Simulation summary

r2SCAN+rVV10 gives a (110) slab of tetragonal MgCN2 [I-42d, tetragonal] a surface energy of 0.6 J/m2.